First-principles data

Crystal & Space group & Case & Theory & Remark & Arsenic-75 quadrupolar coupling constant C_Q [MHz] & Atomic spin population (Voronoi partitioning) [electrons] \\
\hline
zinc-blende GaAs & F-43m & W on Ga's site, charge 0, spin 1/2, about D2d symmetry, nucleus: As with 4 Ga at 2.45 to 2.46 Å, 6.17 Å from the atom with the most spin, mean of 4 alike & DD-PBE0 on HSE06 geometries & the ground state is unsure & 6.30 & 0.005 \\